Computed values

r2SCAN+rVV10 run on unsupported 8-cation-layer (001) slab cleaved from ferroelectric o-Hf0.5Zr0.5O2 (Pca21), polarization along c, alternating Hf and Zr planes, 1×2 supercell, 1 O²⁻ moved from the negative to the positive surface per 53 Å² cell (remark: not checked against measurements) finished: average bond length in cation layer 7 from the positive polar surface = 2.131 Å, average bond length in cation layer 8 from the positive polar surface = 2.074 Å